First-principles data

Si vacancy near the SiO₂/4H-SiC interface on the polar faces (model 3), 5.8 Å into the 4H-SiC from interface 1, the Si face, (0001), of 4H-SiC against SiO2, at a site bonded to 4 C by HISS (remark: one site in one model; the defect moves or rebonds away from this site; the same calculation in HSE06 missed its lab check) -> position of the 0/-1 charge transition level relative to the valence-band maximum of 4H-SiC 2.31 eV